When Hf2GaSb3 (P-4m2) (at 6 GPa) is calculated with PET-MAD-S 1.6 (machine-learned potential), the minimum optical phonon frequency ω_min at the Γ point (imaginary modes negative) is 74.86 cm^-1.
We ran r2SCAN meta-GGA on rhombohedral ordered Si0.5Ge0.5 (R-3m, rhombohedral) and found that its minimum optical phonon frequency ω_min at the Γ point (imaginary modes negative) is 60.52 cm^-1.
We ran HSE06 hybrid DFT on trigonal Cd1 F6 In1 Mo1 (P312, trigonal) and found that its minimum optical phonon frequency ω_min at the Γ point (imaginary modes negative) is 49.82 cm^-1.
We ran DFT (PBEsol) on rhombohedral ordered PbS0.5Te0.5 (R-3m, rhombohedral) and found that its minimum optical phonon frequency ω_min at the Γ point (imaginary modes negative) is 47.92 cm^-1, its orientation-averaged phonon thermal conductivity at 300 K is 1.347 W/m-K, its κL (⊥ c, 300 K) is 1.249 W/m-K, its lattice thermal conductivity κL along c at 300 K is 1.542 W/m-K and its average κL at 300 K (isotopically pure) is 1.349 W/m-K.
When orthorhombic Ir1 Pt1 V1 W1 (Pmmm, orthorhombic) is calculated with DFT (PBEsol), the minimum optical phonon frequency ω_min at the Γ point (imaginary modes negative) is 88.81 cm^-1, the electron-phonon coupling parameter is 0.356 and the mean free path of electrons at 300 K is 9.361 nm.
When tetragonal Co3 Mo1 (I4/mmm, tetragonal) (on the lattice of MoPt3) is calculated with EAM (force field), the minimum optical phonon frequency ω_min at the Γ point (imaginary modes negative) is 96.41 cm^-1.
We ran HSE06+D3(BJ) on monoclinic Hf2 S5 Se1 Ti1 (Cm, monoclinic) (+4.5% uniaxial strain along [100]) and found that its minimum optical phonon frequency ω_min at the Γ point (imaginary modes negative) is 52.22 cm^-1.
We ran DFT (PBEsol) on monoclinic ordered Cs0.5K1.5ZnSe2 (Cm, monoclinic) and found that its minimum optical phonon frequency ω_min at the Γ point (imaginary modes negative) is 55.56 cm^-1, its mean clamped-ion dielectric constant is 4.465 and its long-wavelength index of refraction (isotropic average) is 2.113.